First-principles data

formula; space group; system; method; remark; result
BaZn2InSn; P4/nmm; -; v2-sregTM; -; density of electronic states g(E) within roughly 0.2 eV on either side of the Fermi level 0.344 states/eV per atom
NiIr2; -; film with its surfaces parallel to the (001) planes, thickness ≈ 12 Å, indexed as {110} in the underlying cubic cell, Pd substituted for the outermost Ir; LDA; -; density of electronic states g(E) within roughly 0.2 eV on either side of the Fermi level 1.368 states/eV per atom
Y2GaSi2; Immm; (100) surface, 6.0 Å film; r²SCAN+D3(BJ); -; density of electronic states g(E) within roughly 0.2 eV on either side of the Fermi level 0.666 states/eV per atom
cubic Ru6Hf2C; Fm-3m; -; HISS; -; density of electronic states g(E) within roughly 0.2 eV on either side of the Fermi level 0.480 states/eV per atom
tetragonal Au2RhY; I-4m2; (100)-oriented surface, t_film = 12.5 Å; PBEsol; -; density of electronic states g(E) within roughly 0.2 eV on either side of the Fermi level 0.435 states/eV per atom
rhombohedral IrLi2Cl6; R-3; -; r2SCAN; -; "density of electronic states g(E) within roughly 0.2 eV on either side of the Fermi level 0.468 states/eV per atom; spin polarisation in the vicinity of the Fermi level -83.99 %; largest local magnetic moment (spin contribution) 0.559 Bohr magnetons"
hexagonal Al5Si; P-62m; (10-10)-oriented surface, t_film = 4.2 Å; HSE06; doubtful; density of electronic states g(E) within roughly 0.2 eV on either side of the Fermi level 0.434 states/eV per atom
Ca2Pd6Si; R-3m; (0001) surface, 10.1 Å film; HISS; -; density of electronic states g(E) within roughly 0.2 eV on either side of the Fermi level 0.231 states/eV per atom
orthorhombic AgW5; Cmmm; (010)-oriented surface, t_film = 13.9 Å; WC; -; density of electronic states g(E) within roughly 0.2 eV on either side of the Fermi level 0.975 states/eV per atom
tetragonal Al3Ru4W; I4/mmm; -; HSE06; -; density of electronic states g(E) within roughly 0.2 eV on either side of the Fermi level 0.205 states/eV per atom
tetragonal AlZn3Zr4; P4/mmm; -; LDA; -; density of electronic states g(E) within roughly 0.2 eV on either side of the Fermi level 0.697 states/eV per atom
orthorhombic ZnPd5Pt4; Pmmm; (110)-oriented surface, t_film = 4.5 Å; PBEsol; -; density of electronic states g(E) within roughly 0.2 eV on either side of the Fermi level 1.665 states/eV per atom
orthorhombic Pt2FeV; Pmmn; (100)-oriented surface, t_film = 6.4 Å; r2SCAN; doubtful; "density of electronic states g(E) within roughly 0.2 eV on either side of the Fermi level 0.800 states/eV per atom; spin polarisation in the vicinity of the Fermi level -44.17 %; largest local magnetic moment (spin contribution) 3.183 Bohr magnetons"
rhombohedral Pd2Te3; R-3; -; HSE06; -; density of electronic states g(E) within roughly 0.2 eV on either side of the Fermi level 0.474 states/eV per atom
Au7Cu2; P-62m; (10-10) surface, 6.7 Å film; BEEF-vdW; -; density of electronic states g(E) within roughly 0.2 eV on either side of the Fermi level 0.280 states/eV per atom
tetragonal In2Ir3V; P4/mmm; -; LDA; -; density of electronic states g(E) within roughly 0.2 eV on either side of the Fermi level 0.714 states/eV per atom
GaRuMg; -; film with its surfaces parallel to the (110) planes, t ≈ 14 Å, outermost Ga atoms replaced with In; HISS; -; density of electronic states g(E) within roughly 0.2 eV on either side of the Fermi level 0.360 states/eV per atom
trigonal Ni2CoMo2Si4; P-3m1; (11-20)-oriented surface, t_film = 3.8 Å; r2SCAN; -; density of electronic states g(E) within roughly 0.2 eV on either side of the Fermi level 0.767 states/eV per atom
monoclinic RuLa3Te; C2/m; (010)-oriented surface, t_film = 6.5 Å; PBEsol; -; density of electronic states g(E) within roughly 0.2 eV on either side of the Fermi level 0.983 states/eV per atom
monoclinic TiZrN; C2/m; (010)-oriented surface, t_film = 9.5 Å; HSEsol; -; density of electronic states g(E) within roughly 0.2 eV on either side of the Fermi level 0.561 states/eV per atom
SnTe2; P-3m1; (10-11) surface, 9.3 Å film; LDA; -; density of electronic states g(E) within roughly 0.2 eV on either side of the Fermi level 0.738 states/eV per atom
tetragonal Ni2Mn3; P4/mmm; (001)-oriented surface, t_film = 7.6 Å; r2SCAN; -; "density of electronic states g(E) within roughly 0.2 eV on either side of the Fermi level 0.647 states/eV per atom; spin polarisation in the vicinity of the Fermi level -46.52 %; largest local magnetic moment (spin contribution) 3.760 Bohr magnetons"
tetragonal ZnCrZr2; P4/mmm; -; PBEsol; -; "density of electronic states g(E) within roughly 0.2 eV on either side of the Fermi level 1.062 states/eV per atom; average Fermi velocity 2.948 10⁵ m/s; GH 32.83 GPa; Hill Young's modulus EH 90.72 GPa; c11 200.1 GPa; c12 104.0 GPa"
ZrCoSi; P4/nmm; -; HSE06; -; density of electronic states g(E) within roughly 0.2 eV on either side of the Fermi level 0.547 states/eV per atom
monoclinic InPdCa4; C2/c; (100)-oriented surface, t_film = 8.5 Å; PBEsol; -; density of electronic states g(E) within roughly 0.2 eV on either side of the Fermi level 0.747 states/eV per atom
monoclinic Sc6As2S; C2/m; -; HSE06; -; density of electronic states g(E) within roughly 0.2 eV on either side of the Fermi level 0.666 states/eV per atom
tetragonal RhBaGe3; I4mm; (100)-oriented surface, t_film = 11.3 Å; PBEsol; -; density of electronic states g(E) within roughly 0.2 eV on either side of the Fermi level 0.480 states/eV per atom
rock-salt InSe; -; (001)-oriented surface, t_film = 8.7 Å; vdW-DF-cx; -; density of electronic states g(E) within roughly 0.2 eV on either side of the Fermi level 0.411 states/eV per atom
Sc5SiSe4; -; (100) film, about 9 Å thick ({310} on the underlying cubic axes); SG4; -; density of electronic states g(E) within roughly 0.2 eV on either side of the Fermi level 0.494 states/eV per atom
AlCoVTi; -; film with its surfaces parallel to the (110) planes, t ≈ 8 Å, outermost Al atoms replaced with Zn; PBEsol; -; "density of electronic states g(E) within roughly 0.2 eV on either side of the Fermi level 0.931 states/eV per atom; spin polarisation in the vicinity of the Fermi level 47.69 %; largest local magnetic moment (spin contribution) 1.264 Bohr magnetons"
ScHfAu4; P4/mmm; (110) surface, 9.9 Å film; r2SCAN; doubtful: the k-mesh, or the interpolation on it, may be too coarse; density of electronic states g(E) within roughly 0.2 eV on either side of the Fermi level 0.542 states/eV per atom
tetragonal Mo5W4Zr; P4/mmm; (110)-oriented surface, t_film = 4.5 Å; r2SCAN; -; density of electronic states g(E) within roughly 0.2 eV on either side of the Fermi level 1.015 states/eV per atom